Computed values

Calculations on cubic Al1 Cu1 Li1 Mg1 (space group F-43m, no. 216) with r2SCAN meta-GGA yield a calculated density of 3.35 g/cm^3, an E_coh of 2.79 eV atom⁻¹ and a total density of states (TDOS) at E_F of 0.231 per eV per atom. With DFT (PBEsol), we obtain for Ti63Bi (space group Fmm2) a calculated density of 4.97 g/cm^3, an E_hull (compound itself excluded from the hull) of 22 meV/atom and a total density of states (TDOS) at E_F of 0.98 per eV per atom. Calculations on CaMg8Cu4 (space group I4/mmm) with r2SCAN+rVV10 yield a calculated density of 3.37 g/cm^3, an E_hull (compound itself excluded from the hull) of 45 meV/atom, an E_coh of 2.61 eV atom⁻¹ and a total density of states (TDOS) at E_F of 0.41 per eV per atom. Calculations on L12 TiIr3 (space group Pm-3m) with r2SCAN meta-GGA yield a calculated density of 18.16 g/cm^3, an E_hull (compound itself excluded from the hull) of -106 meV/atom, an E_coh of 7.30 eV atom⁻¹ and a total density of states (TDOS) at E_F of 0.67 per eV per atom. With r2SCAN meta-GGA, we obtain for Ba7SrW16O48(TeO3)8 (space group Cm) a calculated density of 6.63 g/cm^3, an E_hull (compound itself excluded from the hull) of 2 meV/atom and an E_coh of 5.81 eV atom⁻¹. Calculations on monoclinic Cu1 N32 Ta15 Zn8 (space group C2, no. 5) with r2SCAN meta-GGA yield a calculated density of 9.39 g/cm^3, an E_hull (compound itself excluded from the hull) of 110 meV/atom and an E_coh of 6.00 eV atom⁻¹. Calculations on monoclinic Hf1 Mo1 O4 (space group P2_1/c, no. 14) with r2SCAN+rVV10 yield a calculated density of 8.02 g/cm^3, an E_hull (compound itself excluded from the hull) of 42 meV/atom, an E_coh of 6.98 eV atom⁻¹ and a total density of states (TDOS) at E_F of 0.10 per eV per atom. Calculations on orthorhombic ordered Sr0.75Ca0.25S (space group Cmmm, no. 65) with r2SCAN+rVV10 yield a calculated density of 3.42 g/cm^3, an E_hull (compound itself excluded from the hull) of 14 meV/atom and an E_coh of 5.02 eV atom⁻¹. Calculations on Cu2BeSnTe4 (space group I-42m) with r2SCAN meta-GGA yield a calculated density of 5.88 g/cm^3, an E_hull (compound itself excluded from the hull) of 23 meV/atom and an E_coh of 3.22 eV atom⁻¹. Calculations on hexagonal Ti2 Zr1 (space group P6/mmm, no. 191) with r2SCAN meta-GGA yield a calculated density of 5.27 g/cm^3, an E_hull (compound itself excluded from the hull) of 32 meV/atom, an E_coh of 4.97 eV atom⁻¹ and a total density of states (TDOS) at E_F of 0.80 per eV per atom. Calculations on cubic Gd3 Mg1 O1 (space group Pm-3m, no. 221) with r2SCAN+rVV10 yield a calculated density of 7.37 g/cm^3, an E_hull (compound itself excluded from the hull) of 21 meV/atom, an E_coh of 4.78 eV atom⁻¹ and a total density of states (TDOS) at E_F of 0.70 per eV per atom. With r2SCAN meta-GGA, we obtain for CeCoGe3 (space group I4mm) a calculated density of 7.66 g/cm^3, an E_hull (compound itself excluded from the hull) of -29 meV/atom, an E_coh of 4.61 eV atom⁻¹ and a total density of states (TDOS) at E_F of 0.43 per eV per atom. With r2SCAN meta-GGA, we obtain for MoZn6 (space group Fm-3m) a calculated density of 7.33 g/cm^3, an E_hull (compound itself excluded from the hull) of 4 meV/atom, an E_coh of 2.11 eV atom⁻¹ and a total density of states (TDOS) at E_F of 0.40 per eV per atom. With r2SCAN meta-GGA, we obtain for Mg2CdWO6 (space group R3) a calculated density of 6.45 g/cm^3, an E_hull (compound itself excluded from the hull) of 27 meV/atom and an E_coh of 5.36 eV atom⁻¹. Calculations on rhombohedral Ag16 O48 Ru1 Ta15 (space group R-3, no. 148) with r2SCAN meta-GGA yield a calculated density of 9.14 g/cm^3, an E_hull (compound itself excluded from the hull) of 7 meV/atom, an E_coh of 5.98 eV atom⁻¹ and a total density of states (TDOS) at E_F of 0.00 per eV per atom. Calculations on Mn5PdS8 (space group C2/m) with r2SCAN meta-GGA yield a calculated density of 4.05 g/cm^3, an E_hull (compound itself excluded from the hull) of 54 meV/atom, an E_coh of 3.96 eV atom⁻¹ and a total density of states (TDOS) at E_F of 0.32 per eV per atom. With r2SCAN meta-GGA, we obtain for rhombohedral Br12 Co1 Sc7 (space group R-3, no. 148) a calculated density of 4.10 g/cm^3, an E_hull (compound itself excluded from the hull) of -12 meV/atom and an E_coh of 4.13 eV atom⁻¹. With r2SCAN meta-GGA, we obtain for AuGe2Si21O48 (space group C2) a calculated density of 3.00 g/cm^3, an E_hull (compound itself excluded from the hull) of 65 meV/atom and an E_coh of 6.15 eV atom⁻¹. Calculations on trigonal Hf1 S1 Se1 (space group P3m1, no. 156) with optB86b-vdW yield a calculated density of 6.82 g/cm^3 and an E_hull (compound itself excluded from the hull) of 1 meV/atom. Calculations on tetragonal Ir1 Si3 Th1 (space group I4mm, no. 107) with r2SCAN meta-GGA yield a calculated density of 9.54 g/cm^3, an E_hull (compound itself excluded from the hull) of -16 meV/atom, an E_coh of 6.27 eV atom⁻¹ and a total density of states (TDOS) at E_F of 0.35 per eV per atom. With r2SCAN meta-GGA, we obtain for Ba2CuO2Cl (space group R-3m) a calculated density of 4.48 g/cm^3, an E_hull (compound itself excluded from the hull) of -38 meV/atom and an E_coh of 4.83 eV atom⁻¹. Calculations on Ca2AgO2Br2 (space group I4/mmm) with r2SCAN+rVV10 yield a calculated density of 4.71 g/cm^3, an E_hull (compound itself excluded from the hull) of 117 meV/atom, an E_coh of 4.24 eV atom⁻¹ and a total density of states (TDOS) at E_F of 0.10 per eV per atom. Calculations on melonite (NiTe2) with rev-vdW-DF2 yield a calculated density of 7.66 g/cm^3, an E_hull (compound itself excluded from the hull) of -20 meV/atom and a total density of states (TDOS) at E_F of 0.57 per eV per atom. Measurements on NiTe2 (P-3m1) find a density of 7.575 g/cm³ (hexagonal, 300 K). Calculations on rhombohedral K1 S2 Sm1 (space group R-3m, no. 166) with r2SCAN+rVV10 yield a calculated density of 3.95 g/cm^3 and an E_hull (compound itself excluded from the hull) of -178 meV/atom.